DFT results

(0001)-oriented α-Al$_2$O$_3$ with a hydroxylated surface (15.3 bridging OH sites/nm²), cell's unreacted O-H bonds (12, held in place) around the step O-H* + O-MoF5* → (O)2MoF4* + HF (earlier: MoF6 binds at O-H and loses F as HF), cell area 1.4 nm² | PBEsol Born charges (remark: not checked against measurements; rough, from few k-points) | summed infrared intensity of their stretches (before the step, field normal to the surface) 76 km/mol
(2×1)-reconstructed Ge(100) surface with each dimer capped by one OH and one H and all OH on the same side of the row, cell's unreacted O-H bonds (2, held in place) around the step O-H* + Hf(NMe2)4 → O-Hf(NMe2)3* + HNMe2, cell area 1.3 nm² | PBEsol Born charges (remark: not checked against measurements; the product may have lower forms; rough, from few k-points) | summed infrared intensity of their stretches (after the step, field normal to the surface) 14 km/mol
SiO$_2$(101) (α-cristobalite, 4.9 single silanols/nm²), cell's unreacted O-H bonds (3, held in place) around the step O-H* + SiMe3Cl → O-SiMe2Cl* + CH4, cell area 1.6 nm² | PBEsol Born charges (remark: not checked against measurements; the product may have lower forms; rough, from few k-points) | summed infrared intensity of their stretches (after the step, field normal to the surface) 27 km/mol
(2×1)-reconstructed Si(100) surface with each dimer capped by one NH$_2$ and one H and all NH$_2$ on the same side of the row, cell's unreacted N-H bonds (2, held in place) around the step N-H* + SiMe3(NMe2) → N-SiMe3* + HNMe2, cell area 1.2 nm² | PBEsol Born charges (remark: not checked against measurements; rough, from few k-points) | summed infrared intensity of their stretches (before the step, field normal to the surface) 4 km/mol
4H-SiC(0001) surface with each topmost Si atom terminated by one H, cell's unreacted Si-H bonds (8, held in place) around the step Si-H* + SiMe3(NMe2) → Si-SiMe3* + HNMe2, cell area 1.0 nm² | PBEsol Born charges (remark: not checked against measurements; the product may have lower forms; rough, from few k-points) | summed infrared intensity of their stretches (after the step, field normal to the surface) 96 km/mol
Si$_{0.5}$Ge$_{0.5}$(100)-(2×1) at 1 ML H coverage (one H on each dimer atom), cell's unreacted Ge-H bonds (4, held in place) around the step Si-H* + SiMe3(NMe2) → Si-SiMe3* + HNMe2, cell area 1.2 nm² | PBEsol Born charges (remark: not checked against measurements; one random arrangement of the alloy; rough, from few k-points) | summed infrared intensity of their stretches (before the step, field normal to the surface) 102 km/mol
AlN(10-10), with one NH2 on each top Al and one H on each top N, cell's unreacted N-H bonds (11, held in place) around the step N-H* + Hf(NEtMe)4 → N-Hf(NEtMe)3* + HNEtMe, 0.9 nm² cell | PBEsol Born charges (remark: not checked against measurements; rough, from few k-points) | summed infrared intensity of their stretches (before the step, field normal to the surface) 116 km/mol
diamond C(111):H surface (one H per top-layer C), cell's unreacted C-H bonds (11, held in place) around the step C-H* + MoO2Cl2 → C-MoO2Cl* + HCl, cell area 0.9 nm² | PBEsol Born charges (remark: not checked against measurements; the product may have lower forms; rough, from few k-points) | summed infrared intensity of their stretches (after the step, field normal to the surface) 78 km/mol